Simulation summary

Task: estimate the r²SCAN+rVV10 result for the reaction [C6H5S]* + Ru(tmm)(CO)3 → [C6H5S]Ru(tmm)(CO)2* + CO (Ru(tmm)(CO)3 = tricarbonyl(trimethylenemethane)ruthenium) at a full inhibitor layer of benzenethiol (bound by PhSH + NH2* → C6H5S* + NH3; 3.4 per nm²) on amorphous Si3N4, surface groups: 4.3 NH2/nm² + 4.3 NH/nm² (simulation cell cross-section 1.16 nm²) (remark: not checked against measurements; its edge-sharing tetrahedra may be unusually reactive; one patch of a glass that a learned potential made; the slab has a lower form).
Answer: E(adsorbed products) − E(separated reactants) 2.04 eV and reaction energy from the separated reactants to the separated products 2.13 eV

Q: What does r2SCAN meta-GGA give for CsCu4S3 (#123) (r2SCAN-optimized geometry)?
A: The resistivity–mean free path product for transport along a, constant-λ approximation is 21.6 ×10⁻¹⁶ Ω m², the (ρ₀λ)_c, constant mean free path is 213 ×10⁻¹⁶ Ω m² and the ratio λ/⟨σ⟩ of mean free path to direction-averaged conductivity (constant λ) is 30.8 ×10⁻¹⁶ Ω m².

Q: What does LAK + Landauer transport give for the CsCl-type RhAl(110) / one sheet of graphene / CsCl-type RhAl(110) junction (listed from the bottom up, matched at 5:12:5 surface cells, strained by up to 0.6%, each crystal's close-packed rows turned from the last one's by 5° then 5°, taking the sheet's zigzag rows) (remark: the same calculation in r2SCAN missed its lab check on sharp joins of pure metals; an idealized interface)?
A: The areal resistance is 125 fΩ m², the 1 − T̄ (T̄ = mean electron transmission probability) is 98.1 % and the area-normalized Landauer conductance is 0.007820 ×10¹⁵ S/m².

Q: What does LAK on r²SCAN geometries give for an O atom (bonded to 2 In and 1 Ga; to 3 In and 1 Ga without the defect; 3.71 Å from the defect) at interstitial H (charge -1; as a hydroxyl; nearest metals In at 2.5 Å, In at 2.5 Å, In at 2.6 Å, Zn at 2.9 Å and Ga at 3.1 Å) in InGaZnO4 with an amorphous structure (remark: such values missed their lab check; a learned potential made the glass; metals trap two of the electrons, and in HSE06 such forms are almost never as stable as charge +1; includes a lasting rearrangement of the glass)?
A: The ¹⁷O quadrupolar coupling constant C_Q is 4.59 MHz.

Task: estimate the ωB97X-D3(BJ) result for gaseous RuOBr3 (name: tribromooxoruthenium).
Answer: lowest Hirshfeld spin population on a single Br atom 0.02 and max. Hirshfeld spin on any one Br atom 0.08

Q: What does DFT (PBEsol) give for the step along [001] on the (110) surface of Cu (Fm-3m) (unreconstructed, one layer high, from the vicinal (320) surface with terraces 6.3 Å wide, for the Cu atom with 9 neighbours within 3.03 Å)?
A: The outward displacement from the bulk position normal to the vicinal surface is -0.01 Å, the mean bond strain with respect to the bulk crystal is -0.8 % and the occupied d-band center relative to the Fermi level is -2.59 eV.

Task: estimate the r²SCAN+rVV10 on rev-vdW-DF2 geometries result for an ordered monolayer of the phosphonic acid C18H39O3P (R-PO(OH)2 → RPO3* + H2, R = octadecyl) on unfunctionalized TiN(100) (remark: not checked against measurements; a small difference, which magnifies errors).
Answer: energy change per molecule added on taking the packing density from 3.20 to 3.74 per nm² (negative if energy is released) -2.6 eV

Q: What does transition-state theory on rev-vdW-DF2//r²SCAN+rVV10 give for the reaction BuSH → SBu* + H* (by S-H scission; BuSH = butanethiol) on clean TiC (100) facet (in-plane cell area 1.21 nm², pressure of the gas 10 Pa) (remark: this method missed its lab check on sticking probabilities; the product can fall back, so it assumes a further step that takes 1 s)?
A: The log10 of net reaction events per site per second at 150 °C, disregarding competing reactions is 3.7, the log10 of net reaction events per site per second at 250 °C, disregarding competing reactions is 0.4, the log10 of net reaction events per site per second at 350 °C, disregarding competing reactions is -1.9 and the log10 of net reaction events per site per second at 450 °C, disregarding competing reactions is -3.5.